Computed values

| Crystal | Symmetry | Case | Method | Remark | E_surf [J/m²] | observed |
|---|---|---|---|---|---|---|
| cubic BaF₂(1 1 1) surface | - | 7.2-Å-thick slab | PET-MAD-S 1.6 (machine-learned potential) | - | 0.37 | surface energy 0.28 J/m² (single crystal, (111) face, low temperature, cleavage) |
| MgSiO₃(1 0 0) surface | C2/m | 6.3-Å-thick slab | LAK | doubtful: it includes the strain energy of another functional's geometry | 0.35 | - |